formula & symmetry & functional & remark & result \\
\hline
Tl$_{3}$W$_{4}$O$_{12}$ & Im-3m, #229 & DFT (r2SCAN) & - & net magnetic moment μ 0.00 Bohr magnetons per atom \\
film of Au (111) (Fm-3m) on BaF$_{2}$ (111) (Fm-3m) & - & r2SCAN+rVV10 & this method failed a lab check: work of separation & ideal work of separation (W$_{sep}$) 0.452 J/m^2 \\